Computed values

Ag7Cu3(1 0 1) slab (space group P4/mmm, no. 123), 8.4 Å slab by r2SCAN → work function 4.2 eV
La2Pt3InGa4 (space group P-4m2, no. 115), neutral indium-on-lanthanum antisite defect (In(La)), 30-atom host supercell, chemical potentials taken from the elemental phases by PBEsol → formation energy 3.3 eV